compound & space group & case & theory & remark & result \\
\hline
reactant complex (RC) of the protolysis In(CH$_{3}$O)(CH$_{3}$)$_{2}$(g) + CH$_{3}$OH(g) → In(CH$_{3}$O)$_{2}$(CH$_{3}$)(g) + CH$_{4}$(g) & - & S = 0 & ωB97X-D3(BJ) & - & In-C bond length (bond that breaks during the reaction) 2.13 Å; Mayer bond order for the indium–carbon bond that undergoes cleavage in the reaction 1.06; H-O bond length (bond that breaks during the reaction) 1.00 Å; Mayer bond order for the hydrogen–oxygen bond that undergoes cleavage in the reaction 0.85; d(In–O) for the bond formed by the reaction 2.36 Å; Mayer bond index of the In-O bond that the reaction creates 0.30 \\
ordered Hf$_{0.5}$Zr$_{0.5}$O$_{2}$ & No. 4 & Pb substitutional on Hf (Pb$_\text{Hf}$), ordered alloy & r2SCAN with HSE06 band edges & such peaks were too low in GaN & PL band maximum ħω_max for radiative capture of a VBM hole in charge state -2 2.06 eV \\
4H-carborundum & - & O substitutional on C complexed with interstitial H (O$_\text{C}$–H$_\text{i}$), h configuration on the C sublattice, M(q = +3) = 0 μ_B, M(q = +2) = 1 μ_B & HISS & one charge is never the lowest (negative U); the pair isn't bound at some charges; this method missed its lab check & (3+/2+) thermodynamic transition level above the valence band edge 1.74 eV; (3+/2+) thermodynamic transition level below the conduction band edge 1.94 eV \\
amorphous InGaZnO_x (In/Ga/Zn molar ratio 5/1/6) & - & Zn atom (bonded to 4 O; to 5 O without the defect; 3.76 Å from the defect) at an O vacancy holding one H (charge -1; as H on metal; the missing O was bonded to 4 Zn; nearest metals Zn at 1.8 Å, Zn at 1.9 Å, Zn at 2.1 Å, Zn at 2.1 Å and Ga at 3.5 Å) & r2SCAN meta-GGA & not checked against measurements; a learned potential made the glass; it may ionize in a larger cell; metals trap two of the electrons, and in HSE06 such forms are almost never as stable as charge +1; without the cell's charged background, about 0.2 eV higher per unit of positive charge; with the core hole its sign may differ & Zn 1s BE shift (initial state only) vs. mean Zn BE of the defect-free film 0.20 eV; initial-state Zn 1s core-level binding energy shift relative to the same atom in the defect-free structure 0.16 eV \\
amorphous indium-gallium oxide (2:1 In:Ga) & - & H atom (of a hydroxyl; nearest O at 0.967 and 2.36 Å; its O has Ga at 2.18 Å (which has 6 O), In at 2.22 Å (5 O), In at 2.45 Å (6 O)) at an O vacancy holding two H (charge +2; as one H on metal and a hydroxyl; the missing O was bonded to 2 In and 1 Ga; nearest metals Ga at 1.9 Å, In at 2.2 Å, In at 2.2 Å, In at 3.4 Å and In at 3.7 Å) & LAK on r2SCAN geometries & such values missed their lab check, which had only other elements; a learned potential made the glass & ²H C_Q 0.303 MHz; electric field gradient asymmetry parameter 0.01 \\
parallel bilayer of CdI2-type ZnCl2 on PtS2 midway between AbC AbC and AbC BcA stacking & - & atomic planes listed from the bottom, A/B/C for anions, layers strained to share one in-plane unit cell & rev-vdW-DF2 & not checked against measurements & bilayer energy minus that of the AbC AbC stacking sequence 13.60 meV per unit cell; interlayer distance between facing atomic planes 3.146 Å; ΔV (top vacuum − bottom vacuum) 153.9 mV \\
reaction MoH2(EtCp)2* → MoH2(cyclo[C(CHCH3)CHCHCHCH])(EtCp)* + H* on Mo(110) precovered with 9.1 O per nm² & - & cell cross-section 1.75 nm^2 & rev-vdW-DF2 & - & d(C–H) at the transition state for the bond being cleaved 1.55 Å; absolute value of the transition-state imaginary frequency, frozen slab 763 cm^-1; q$_{Bader}$(ads) at the TS -1.05 e; ZPE correction to E$_{a}$,fwd -0.08 eV \\
isolated Ti adatom on Ni(111) under 1.5% biaxial compressive strain & - & - & transition-state theory on RPBE & not checked against measurements; only a scale, as the barrier is under 3 kT & site-to-site jump frequency per path along the easiest direction at 250 °C 2.6e+11 s⁻¹; site-to-site jump frequency per path along the easiest direction at 400 °C 4.5e+11 s⁻¹ \\
aqueous cleavage of the Si-O bond of SiF3-OAl(OH)3⁻ (a cluster model of a silicate of Al) by F⁻ & - & explicit solvation by 3 further H2O, 1 mol dm⁻³ etchant, by an associative mechanism & ωB97M-V/SMD//B3LYP-D4 & this method missed its lab check; the change with temperature is unreliable; continuum solvation is poor at so high a charge; the metal has fewer neighbors than in many solids, so may react far more easily than its film; the metal may hold too few waters; forms with a further bridge, which can be much lower, were left out & ΔG‡ at 80 °C (maximum rise in G from the reactants or any prior minimum) 62.5 kJ/mol; decadic logarithm of the Eyring–Polanyi rate per bond in s⁻¹ at 80 °C with etchant at 1 mol dm⁻³ 3.6 \\
Cl diffusion along the coincidence interface of Cu(111) with two sheets of graphene & - & graphene strained by -1.5% and -1.5% to fit a 12:13 surface-cell match at 16.1° rotation & RPBE+D4 & the same calculation in r2SCAN missed its lab check; an idealized interface & E(substitutional Cl) − E(most stable Cl state there) 0.00 eV; energy of the Cl_Cu–V_Cu pair relative to the most stable Cl state there 0.54 eV; energy penalty for Cl as an interstitial or interstitialcy relative to its most stable state there 0.54 eV \\
the reaction SiH3N(CH3)2* → SiH2N(CH3)2* + H* on Ni/Si-terminated NiSi(111) precovered with 8.6 CO per nm² & - & 1.16 nm² cell & optB88-vdW//rev-vdW-DF2 & the same calculation in rev-vdW-DF2 missed its lab check on clean surfaces' barriers; the surface itself rearranges; the barrier may be too high, as the path starts above the reactants' lowest state; the layer rearranges into a higher form than its reference, and a lower one may exist & activation energy (E$_{a}$) relative to the adsorbed reactant state 1.01 eV \\
Ni$_{2}$Al$_{3}$ & No. 164 & randomly located oxygen interstitial defects (O_i), 6.0 per 100 lattice sites, begun near sites of Ni, with those atoms pushed between the sites instead & r2SCAN on PBEsol geometries & not fully relaxed & density of states at the Fermi level 0.29 states/(eV atom) \\
the second intermediate in the aqueous cleavage of the Si-O bond of Si(OH)F2-OSi(OH)3 (a cluster model of SiO2) by HO2⁻ (keeping its O-O bond) & - & 3 further explicit waters, etchant at 1 mol/L, associative path; at this point: adduct & ωB97M-V/SMD//B3LYP-D4 & - & WBI(Si–O_leaving) 0.55; q$_{IAO}$(central Si) 1.89 e; intrinsic atomic orbital (IAO) charge of the departing oxygen -1.03 e \\
(2×1)-reconstructed Ge(100) surface with each dimer atom capped by a single H & - & ordered monolayer of the alkene C13H24 (Ge-H* + R-CH=CH2 → Ge-CH2CH2R*, R = undec-10-enyl), Γ = 3.13 molecules nm⁻², 1/cell & r2SCAN+rVV10 on rev-vdW-DF2 geometries & this kind of calculation missed its lab check; such changes were mostly too negative & work function shift ΔΦ on coating (vacuum-level step, excluding band bending) -0.51 eV \\
bixbyite diindium trioxide & - & Sn substitutional on In complexed with an O interstitial (Sn$_\text{In}$–O$_\text{i}$), charge 0, spin 1/2, on the In site with 6 O at a mean 2.19 Å, about C1 symmetry, nucleus: In with 6 O at 2.12 to 2.28 Å, 2.53 Å from the atom with the most spin & DD-PBE0 on HSE06 geometries & this charge is never the stable one & ¹¹⁵In nuclear quadrupole coupling constant 165 MHz; Voronoi atomic spin population ρ 0.003 electrons \\
cubic SrTiO3 (Pm-3m) with La on 6.25% of the Sr sites (1.0×10²¹ cm⁻³) & - & periodic array of neutral dopants, at the undoped r2SCAN lattice, no spin-orbit coupling & HSE06 on r2SCAN geometries & not checked against measurements & theoretical E$_{C}$ − E$_{V}$ of the undoped host 3.306 eV \\